Computed values

formula, case, theory, remark, adsorption energy (negative if bound) [eV]
SiMe3(NHSiMe3) adsorbed on α-cristobalite SiO2(101) with 4.9 Si-CH3 per nm², "adsorbed as the whole molecule, 0.61 per square nanometre", HSE06-D3//r²SCAN+rVV10, not checked against measurements, -0.59